Computed values

At the r2SCAN+rVV10 level, triclinic PbCd<sub>5</sub>O<sub>2</sub>(OH)<sub>6</sub>F<sub>4</sub> (P1, No. 1) shows an enthalpy of formation of -1.51 eV per atom.
According to r2SCAN+rVV10, orthorhombic In<sub>2</sub>SnO<sub>2</sub> (Pbcm, No. 57) has an enthalpy of formation of -1.23 eV per atom.